DFT results

Q: What does HSE06 on r2SCAN geometries give for a Zn atom (bonded to 4 O; 2.57 Å from the defect) at an O vacancy holding two H (charge +2; as one H on metal and a hydroxyl; the missing O was bonded to 1 In and 3 Zn; nearest metals Zn at 1.9 Å, In at 1.9 Å, Zn at 2.0 Å, Zn at 3.1 Å and Zn at 3.2 Å) in amorphous InGaZnO4 of low density (4.75 g/cm³) (remark: such values missed their lab check; a learned potential made the glass)?
A: The quadrupole coupling C_Q of ⁶⁷Zn is 20.9 MHz.